DFT (PBEsol) run on CoNi3Sn4 (P2/m, No. 10) finished: mass density = 8.833 g cm⁻³, mean NN distance = 2.548 Å, cell length a = 5.058 Å, b-axis length = 3.904 Å, unit cell dimension c = 6.759 Å, angle between the a and c axes of the conventional cell = 90.00 degrees
DFT (PBEsol) run on SnGe2C3 (Cc), P1 order finished: mass density = 6.323 g cm⁻³, mean NN distance = 2.003 Å, cell length a = 5.777 Å, b-axis length = 10.02 Å, unit cell dimension c = 5.765 Å, angle between the a and c axes of the conventional cell = 109.2 degrees
DFT (PBEsol) run on GeNiPtSi (P2_1/m, No. 11) finished: mass density = 10.45 g cm⁻³, mean NN distance = 2.361 Å, cell length a = 5.308 Å, b-axis length = 3.543 Å, unit cell dimension c = 5.992 Å, angle between the a and c axes of the conventional cell = 90.12 degrees
DFT (PBEsol) run on Mn3IrN (Pm-3m), +1% biaxial strain in the (001) plane (remark: doubtful) finished: mass density = 11.87 g cm⁻³, mean NN distance = 2.014 Å, shortest Mn–neighbor distance in the first coordination shell = 1.846 Å, largest Mn–ligand distance in the first coordination shell = 1.875 Å, strain perpendicular to the (001) plane = -0.574 %
DFT (PBEsol) run on CN2Ti3 (I4/mmm, No. 139) finished: mass density = 5.352 g cm⁻³, mean NN distance = 2.106 Å, cell length a = 2.989 Å, unit cell dimension c = 12.75 Å, mean distance between the titanium site and the 6 closest atoms = 2.118 Å
DFT (PBE) run on CGePb2 (P-4m2, No. 115) finished: mass density = 7.944 g cm⁻³, mean NN distance = 2.494 Å, cell length a = 4.049 Å, unit cell dimension c = 6.363 Å, mean distance between the lead site and the 2 closest atoms = 2.404 Å
DFT (PBEsol) run on Na3F2Cl (C2/c) finished: mass density = 2.482 g cm⁻³, mean NN distance = 2.334 Å, cell length a = 6.059 Å, b-axis length = 10.91 Å, unit cell dimension c = 6.085 Å, angle between the a and c axes of the conventional cell = 108.7 degrees
DFT (PBE) run on TiGeO4 (P-4m2) finished: mass density = 4.986 g cm⁻³, mean NN distance = 1.865 Å, cell length a = 3.323 Å, unit cell dimension c = 5.565 Å, mean distance between the titanium site and the 4 closest atoms = 1.864 Å
DFT (PBE) run on AsBiGaIn (R3m, No. 160) finished: mass density = 6.175 g cm⁻³, mean NN distance = 2.617 Å, cell length a = 4.469 Å, unit cell dimension c = 21.85 Å, mean distance between the bismuth site and the 4 closest atoms = 2.808 Å
DFT (r2SCAN) run on PtSe8Sn2Ti (C2/m, No. 12) finished: mass density = 6.068 g cm⁻³, mean NN distance = 2.564 Å, cell length a = 12.90 Å, b-axis length = 7.736 Å, unit cell dimension c = 7.361 Å, angle between the a and c axes of the conventional cell = 124.1 degrees
DFT (PBE) run on IrCoSi2 (Pmn21) finished: mass density = 9.708 g cm⁻³, mean NN distance = 2.338 Å, cell length a = 3.083 Å, b-axis length = 5.465 Å, unit cell dimension c = 6.240 Å, mean distance between the cobalt site and the 10 closest atoms = 2.594 Å
DFT (PBEsol) run on HfNb2Si8V (Imm2, No. 44) finished: mass density = 6.050 g cm⁻³, mean NN distance = 2.502 Å, cell length a = 3.540 Å, b-axis length = 7.140 Å, unit cell dimension c = 13.89 Å, mean distance between the vanadium site and the 10 closest atoms = 2.639 Å
DFT (PBE) run on PtS4W (I-4, No. 82) finished: mass density = 5.101 g cm⁻³, mean NN distance = 2.248 Å, cell length a = 6.540 Å, unit cell dimension c = 7.718 Å, mean distance between the platinum site and the 4 closest atoms = 2.330 Å
DFT (PBE) run on Ga2NSb (P3m1, No. 156) finished: mass density = 6.034 g cm⁻³, mean NN distance = 2.310 Å, cell length a = 3.189 Å, mean distance between the antimony site and the 4 closest atoms = 3.103 Å
DFT (PBEsol) run on AsAuBrSb (R3m, No. 160) finished: mass density = 8.031 g cm⁻³, mean NN distance = 2.765 Å, cell length a = 3.833 Å, unit cell dimension c = 23.09 Å, mean distance between the bromine site and the 13 closest atoms = 3.546 Å
rev-vdW-DF2 run on MoTaTe4 (P-3m1, No. 164) finished: mass density = 8.343 g cm⁻³, mean NN distance = 2.768 Å, cell length a = 3.604 Å, unit cell dimension c = 27.87 Å, mean distance between the tantalum site and the 6 closest atoms = 2.792 Å
DFT (PBE) run on Ca2CdZnO4 (P4/mmm) finished: mass density = 5.090 g cm⁻³, mean NN distance = 2.352 Å, cell length a = 4.725 Å, unit cell dimension c = 4.704 Å, mean distance between the calcium site and the 6 closest atoms = 2.359 Å
DFT (LDA) run on YScGaN3 (P3m1) finished: mass density = 6.002 g cm⁻³, mean NN distance = 2.220 Å, cell length a = 3.207 Å, unit cell dimension c = 7.628 Å, mean distance between the gallium site and the 6 closest atoms = 2.180 Å
DFT (PBE) run on BeCdSeTe (P3m1, No. 156) finished: mass density = 5.219 g cm⁻³, mean NN distance = 2.407 Å, cell length a = 4.166 Å, unit cell dimension c = 6.942 Å, mean distance between the beryllium site and the 4 closest atoms = 2.454 Å
DFT (PBEsol) run on Se8TaTi2V (Cmm2, No. 35) finished: mass density = 6.142 g cm⁻³, mean NN distance = 2.460 Å, cell length a = 8.642 Å, b-axis length = 8.700 Å, unit cell dimension c = 6.900 Å, mean distance between the selenium site and the 3 closest atoms = 2.503 Å
DFT (PBE) run on Na2LiGa3S3Se3 (P31m), P31m order with 33% unlike pairs finished: mass density = 4.122 g cm⁻³, mean NN distance = 2.621 Å, cell length a = 6.433 Å, unit cell dimension c = 13.38 Å
DFT (PBEsol) run on HfO8Si3 (P3, No. 143) finished: mass density = 2.919 g cm⁻³, mean NN distance = 1.644 Å, cell length a = 5.305 Å, unit cell dimension c = 9.119 Å, mean distance between the hafnium site and the 4 closest atoms = 1.926 Å
PBE+D3(BJ) run on S2Se2SnW (Cm, No. 8) finished: mass density = 6.671 g cm⁻³, mean NN distance = 2.478 Å, cell length a = 11.92 Å, b-axis length = 3.432 Å, unit cell dimension c = 6.508 Å, angle between the a and c axes of the conventional cell = 101.2 degrees
DFT (LDA) run on S2SnZn (P4/mmm, No. 123) finished: mass density = 5.839 g cm⁻³, mean NN distance = 2.841 Å, cell length a = 4.632 Å, unit cell dimension c = 3.290 Å, mean distance between the sulfur site and the 14 closest atoms = 3.029 Å